Calculated properties

Within r2SCAN, Co2NiCuN (space group P4/mmm) is found to have a mean Bader atomic volume of cobalt of 10.3 Å^3, a mean Bader atomic volume of nickel of 10.5 Å^3, a mean Bader atomic volume of copper of 12.5 Å^3 and a mean Bader atomic volume of nitrogen of 7.8 Å^3.

La3Zn2Ga (space group No. 65) was studied in r2SCAN, where its mean Bader atomic volume of lanthanum equals 25.5 Å^3, its mean Bader atomic volume of zinc equals 26.9 Å^3 and its mean Bader atomic volume of gallium equals 29.7 Å^3.

Within r2SCAN, Ca2CuGa3 (space group No. 8) is found to have a mean Bader atomic volume of calcium of 14.1 Å^3, a mean Bader atomic volume of copper of 20.9 Å^3 and a mean Bader atomic volume of gallium of 24.1 Å^3.

C16H14N4OS (space group No. 2) was studied in r2SCAN+rVV10, where its mean Bader atomic volume of carbon equals 10.2 Å^3, its mean Bader atomic volume of hydrogen equals 6.6 Å^3, its mean Bader atomic volume of oxygen equals 16.4 Å^3, its mean Bader atomic volume of nitrogen equals 13.0 Å^3 and its mean Bader atomic volume of sulfur equals 24.5 Å^3.

Within r2SCAN, Ti3Cu2Ga4 (space group C2/m) is found to have a mean Bader atomic volume of titanium of 11.3 Å^3, a mean Bader atomic volume of copper of 15.0 Å^3 and a mean Bader atomic volume of gallium of 17.0 Å^3.

Within r2SCAN, AgZn15 (space group No. 187) is found to have a mean Bader atomic volume of silver of 17.4 Å^3 and a mean Bader atomic volume of zinc of 14.0 Å^3.

Zr2Pd3Pt4 (space group No. 12) was studied in r2SCAN, where its mean Bader atomic volume of zirconium equals 11.9 Å^3, its mean Bader atomic volume of palladium equals 15.9 Å^3 and its mean Bader atomic volume of platinum equals 18.5 Å^3.

Mn3Co3Ga2 (space group No. 47) was studied in r2SCAN, where its mean Bader atomic volume of manganese equals 11.7 Å^3, its mean Bader atomic volume of cobalt equals 12.8 Å^3 and its mean Bader atomic volume of gallium equals 14.3 Å^3.

AgSnGeS4 (space group Imma) was studied in r2SCAN, where its mean Bader atomic volume of silver equals 21.7 Å^3, its mean Bader atomic volume of tin equals 15.1 Å^3, its mean Bader atomic volume of germanium equals 13.9 Å^3 and its mean Bader atomic volume of sulfur equals 25.3 Å^3.

CaGe3Se4 (space group No. 6) was studied in r2SCAN, where its mean Bader atomic volume of calcium equals 13.9 Å^3, its mean Bader atomic volume of germanium equals 20.2 Å^3 and its mean Bader atomic volume of selenium equals 30.9 Å^3.

Pd4GaSi (space group No. 62) was studied in r2SCAN, where its mean Bader atomic volume of palladium equals 16.3 Å^3, its mean Bader atomic volume of gallium equals 12.2 Å^3 and its mean Bader atomic volume of silicon equals 9.9 Å^3.

ZrGa2Al6 (space group C2/m) was studied in r2SCAN, where its mean Bader atomic volume of zirconium equals 16.1 Å^3, its mean Bader atomic volume of gallium equals 20.4 Å^3 and its mean Bader atomic volume of aluminum equals 15.9 Å^3.

Within r2SCAN, Ti3Ir (space group No. 225) is found to have a mean Bader atomic volume of titanium of 11.1 Å^3 and a mean Bader atomic volume of iridium of 29.1 Å^3.

Au2PbP2 (space group No. 63) was studied in r2SCAN, where its mean Bader atomic volume of gold equals 23.8 Å^3, its mean Bader atomic volume of lead equals 25.6 Å^3 and its mean Bader atomic volume of phosphorus equals 16.3 Å^3.

Tl6I5Br (space group No. 12) was studied in r2SCAN+rVV10, where its mean Bader atomic volume of thallium equals 33.6 Å^3, its mean Bader atomic volume of iodine equals 49.9 Å^3 and its mean Bader atomic volume of bromine equals 39.8 Å^3.

Within r2SCAN, NbPt5Al (space group No. 123) is found to have a mean Bader atomic volume of niobium of 11.6 Å^3, a mean Bader atomic volume of platinum of 19.0 Å^3 and a mean Bader atomic volume of aluminum of 4.4 Å^3.

C12H12N4 (space group No. 14) was studied in r2SCAN+rVV10, where its mean Bader atomic volume of carbon equals 8.3 Å^3, its mean Bader atomic volume of hydrogen equals 6.5 Å^3 and its mean Bader atomic volume of nitrogen equals 14.5 Å^3.

MgFePd2 (space group No. 123) was studied in r2SCAN, where its mean Bader atomic volume of magnesium equals 5.7 Å^3, its mean Bader atomic volume of iron equals 10.9 Å^3 and its mean Bader atomic volume of palladium equals 21.6 Å^3.

Within r2SCAN, BaSrP2O7 (space group No. 62) is found to have a mean Bader atomic volume of barium of 23.9 Å^3, a mean Bader atomic volume of strontium of 17.1 Å^3, a mean Bader atomic volume of phosphorus of 2.9 Å^3 and a mean Bader atomic volume of oxygen of 16.7 Å^3.

Within r2SCAN, Ru4Al3Si (space group No. 123) is found to have a mean Bader atomic volume of ruthenium of 19.9 Å^3, a mean Bader atomic volume of aluminum of 4.9 Å^3 and a mean Bader atomic volume of silicon of 9.7 Å^3.

K3SbS3 (space group No. 198) was studied in r2SCAN+rVV10, where its mean Bader atomic volume of potassium equals 21.5 Å^3, its mean Bader atomic volume of antimony equals 30.2 Å^3 and its mean Bader atomic volume of sulfur equals 37.3 Å^3.

Within r2SCAN+rVV10, Tl3I2Cl (space group No. 15) is found to have a mean Bader atomic volume of thallium of 33.2 Å^3, a mean Bader atomic volume of iodine of 48.5 Å^3 and a mean Bader atomic volume of chlorine of 33.1 Å^3.

RbKHfO3 (space group C2/c) was studied in r2SCAN, where its mean Bader atomic volume of rubidium equals 28.1 Å^3, its mean Bader atomic volume of potassium equals 19.1 Å^3, its mean Bader atomic volume of hafnium equals 11.7 Å^3 and its mean Bader atomic volume of oxygen equals 18.7 Å^3.

RhAl2 (space group No. 139) was studied in r2SCAN, where its mean Bader atomic volume of rhodium equals 26.1 Å^3 and its mean Bader atomic volume of aluminum equals 7.9 Å^3.

Ra4PbS5 (space group No. 79) was studied in r2SCAN+rVV10, where its mean Bader atomic volume of radium equals 32.0 Å^3, its mean Bader atomic volume of lead equals 29.1 Å^3 and its mean Bader atomic volume of sulfur equals 36.6 Å^3.

Within r2SCAN, WMnP (space group No. 62) is found to have a mean Bader atomic volume of tungsten of 14.0 Å^3, a mean Bader atomic volume of manganese of 9.7 Å^3 and a mean Bader atomic volume of phosphorus of 14.1 Å^3.

Within r2SCAN+U, SrNi2TeO6 (space group R3) is found to have a mean Bader atomic volume of strontium of 15.0 Å^3, a mean Bader atomic volume of nickel of 9.6 Å^3, a mean Bader atomic volume of tellurium of 8.6 Å^3 and a mean Bader atomic volume of oxygen of 12.3 Å^3.

Mg2CuGe (space group No. 11) was studied in r2SCAN, where its mean Bader atomic volume of magnesium equals 6.6 Å^3, its mean Bader atomic volume of copper equals 24.8 Å^3 and its mean Bader atomic volume of germanium equals 30.8 Å^3.

CaTiIr2Si (space group No. 119) was studied in r2SCAN, where its mean Bader atomic volume of calcium equals 12.8 Å^3, its mean Bader atomic volume of titanium equals 9.9 Å^3, its mean Bader atomic volume of iridium equals 26.8 Å^3 and its mean Bader atomic volume of silicon equals 13.4 Å^3.

Within r2SCAN+rVV10, K3Ce2ThSe6 (space group C2/m) is found to have a mean Bader atomic volume of potassium of 21.4 Å^3, a mean Bader atomic volume of cerium of 22.3 Å^3, a mean Bader atomic volume of thorium of 22.8 Å^3 and a mean Bader atomic volume of selenium of 39.6 Å^3.

Ba10As4O3 (space group I4/mmm) was studied in r2SCAN+rVV10, where its mean Bader atomic volume of barium equals 28.4 Å^3, its mean Bader atomic volume of arsenic equals 47.5 Å^3 and its mean Bader atomic volume of oxygen equals 14.8 Å^3.

NaBiPd2F8 (space group No. 97) was studied in r2SCAN, where its mean Bader atomic volume of sodium equals 8.3 Å^3, its mean Bader atomic volume of bismuth equals 16.1 Å^3, its mean Bader atomic volume of palladium equals 16.5 Å^3 and its mean Bader atomic volume of fluorine equals 13.3 Å^3.